Calculated properties

crystal & symmetry & system & theory & remark & result \\
\hline
an extra Co atom in amorphous Ta2O5 & - & charge 0, mean over cells & PBEsol on r2SCAN geometries & not checked against measurements; a learned potential made the glass; charge or spin leaves the guest in some cells; an electronic state is unsure & migration barrier over 10 Å from the lowest-energy site 1.00 eV \\
TaBr$_2$I$_3$ + HI → TaBrI$_4$ + HBr (gas-phase protonolysis) & - & - & ωB97X-D3(BJ) & - & d(Ta-Br) for the reacting bond of reactant 1 2.46 Å; Ta-Br Mayer BO (reacting bond, reactant 1) 1.16; Ta Hirshfeld charge (first reactant) 0.39 e; internuclear distance of the reacting H–I bond in the second reactant 1.61 Å; Mayer bond order (MBO) of the reactive H–I bond in the second reactant 0.99 \\
a-GaZnO (Ga:Zn = 1:5) & - & H atom (neighbours Zn at 1.61 Å (which has 3 O), Zn at 1.76 Å (4 O); nearest O at 2.60 and 2.71 Å) at interstitial H (charge -1; as H on metal; nearest metals Zn at 1.6 Å, Zn at 1.8 Å, Zn at 3.1 Å, Zn at 3.2 Å and Ga at 3.3 Å) & DFT (r2SCAN) & such values missed their lab check, which had only other elements; a learned potential made the glass; usually not the lowest form at this charge & C_Q(²H) 0.090 MHz; electric field gradient asymmetry parameter 0.02 \\
bare rutile SnO2(110) & - & ordered monolayer of the carboxylic acid C3H6O2 (R-COOH → RCOO* + H*, R = ethyl, H* on a surface anion), 3.11 molecules per nm², 2 per cell & rev-vdW-DF2 & sensitive to the slab's thickness & avg. no. of bonds to substrate 1.5 per molecule; mean O_ads–Sn_surf bond length 2.16 Å \\
a Si dangling bond (backed by three C) with P in place of the Si near the interface of Al2O3 on 4H-SiC(0001) & - & 0.9 Å into the 4H-SiC from interface 1, the Si face, (0001), of 4H-SiC against Al2O3 & hybrid DFT (HSE06) & one site in one model & spin-only total magnetic moment of the supercell, charge state -1 1 Bohr magnetons; nearest-neighbor distance of the P atom, to C, charge state -1 1.870 Å; IAO charge of the P atom, charge state -1 0.41 e; highest Hirshfeld atomic spin density, on P, q = -1 0.31 Bohr magnetons \\
BaF$_2$(111) & - & reaction Ba(CH3)* + F* + CH4(g) → Ba(CH3)2* + HF(g) at a top Ba atom (originally bonded to 7 F), cell area 1.48 nm² & HSE06-D3(BJ)//r2SCAN+rVV10 & not checked against measurements & reaction energy of the ligand's uptake 3.04 eV \\
monoclinic hafnium oxide & P2$_1$/c & complex formed by a missing O atom and a W-on-Hf substitution (VO–WHf), charge -2, spin 1, on the O site with 3 Hf at a mean 2.08 Å, about C1 symmetry, nucleus: Hf with 7 O at 2.04 to 2.25 Å, 3.83 Å from the atom with the most spin & hybrid DFT (HSE06) & hardly checked against measurements for such a metal; the ground state is unsure; the isotropic part lacks core polarization & isotropic hyperfine coupling constant of ¹⁷⁷Hf 6.22 MHz; ¹⁷⁷Hf anisotropic hyperfine parameter b (A∥ = a + 2b) -0.24 MHz \\
CaO (calcium oxide) & Fm-3m & (001)[110] shear loading, all other σ$_{ij}$ = 0 & DFT (r2SCAN) & - & strain along the plane normal under 1.4% shear 0.0 %; strain along the plane normal under 3.5% shear 0.0 %; strain along the plane normal under 7% shear 0.1 %; strain along the plane normal under 10.5% shear 0.3 %; strain along the plane normal under 14% shear 0.6 %; strain along the plane normal under 17.5% shear 0.9 % \\
diffusion of the pair of substitutional S and a vacancy on Cu sites along the (101)[010] symmetric tilt grain boundary in θ-CuAl2 & - & - & RPBE & not checked against measurements; the defect's lowest form includes an antisite, and might come apart; a path might leave an antisite behind; a lower structure of the clean boundary exists; a lower path may exist & migration energy along [010] 1.61 eV; migration energy along [-101] 1.61 eV; lowest-direction migration energy relative to bulk 0.55 eV; migration barrier in the easiest direction minus the bulk's, plus the segregation energy -0.16 eV \\
adsorbed Al(CH$_3$) on the Al/Cu-terminated (001) facet of the η2 phase of CuAl (lattice parameters a > c > b) & - & - & r2SCAN+rVV10//rev-vdW-DF2 & the same calculation in rev-vdW-DF2 missed its lab check & ΔE$_f$ (vs. Al(s), CH$_4$(g), H$_2$(g)) 0.53 eV \\
adsorbate-free α-Al$_2$O$_3$(1-102) & - & ordered monolayer of the thiol C8H18S (R-SH → RS* + H*, R = octyl, H* on a surface anion), surface density 4.11 molecules per nm², 1 in each cell & rev-vdW-DF2 & this kind of calculation missed its lab check; such tilts were far too large & tail tilt angle θ from the surface normal 46 ° \\
rhombohedral BaTiO3 & R3m & Bi on Ti's site, with the pure elements as reservoirs & hybrid DFT (HSE06) & a hybrid suits this metal reservoir poorly; not checked against measurements & formation energy with the Fermi level at midgap 8.04 eV; ground-state defect charge for E$_F$ − E$_V$ = E$_g$/2 1 e; E$_{form}$ at the VBM (q = +1) 5.96 eV; E$_{form}$ at the VBM (q = -1) 10.18 eV \\
V_O–Cl pair near the orthorhombic Hf$_{0.5}$Zr$_{0.5}$O$_2$(100)/amorphous Al$_2$O$_3$ heterointerface & - & depth in a-Al$_2$O$_3$ = 0.0 Å, relative to interface 1 & HISS & one site in one model; the same calculation in HSE06 missed its lab check & thermodynamic transition level (+2/+1) with respect to the valence band maximum of orthorhombic Hf$_{0.5}$Zr$_{0.5}$O$_2$ 1.99 eV; thermodynamic transition level (+1/-1) with respect to the valence band maximum of orthorhombic Hf$_{0.5}$Zr$_{0.5}$O$_2$ 5.97 eV; thermodynamic transition level (-1/-2) with respect to the valence band maximum of orthorhombic Hf$_{0.5}$Zr$_{0.5}$O$_2$ 6.20 eV \\
LiF(100) & - & ligand transfer F* + SiI4 → I* + SiFI3, which hands I to a top Li atom (originally bonded to 5 F), cell area 1.18 nm² & r2SCAN+rVV10 & this method missed its lab check on barriers & activation energy from the adsorbed state 1.01 eV; transition state energy with respect to the separated reactants 0.52 eV; reverse barrier height referenced to the adsorbed products 0.19 eV \\
a-InGaZnO (In:Ga:Zn = 1:1:2) & - & In atom (bonded to 5 O; to 6 O without the defect; 2.67 Å from the defect) at an O vacancy (charge 0; the missing O was bonded to 2 In, 1 Ga and 1 Zn; nearest metals Ga at 1.6 Å, In at 1.9 Å, Zn at 2.3 Å, In at 2.7 Å and Ga at 3.0 Å) & DFT (r2SCAN) & not checked against measurements; a learned potential made the glass; includes a lasting rearrangement of the glass; with the core hole its sign may differ & initial-state ΔBE(In 1s) vs. the In mean in the defect-free film 0.02 eV; initial-state chemical shift of the In 1s XPS binding energy from the same atom's defect-free value 0.10 eV \\
SiO$_2$(0001) α-quartz surface bearing 9.7 F atoms per square nanometre, after each of 0.7 O atoms per square nanometre was swapped for 2 F atoms & - & removal of one surface atom as SiF4(g), cell area 1.44 nm² & r2SCAN+rVV10 & not checked against measurements; an upper bound & energy of removal at the most favourable site found, using surface ligands where any are needed 2.93 eV \\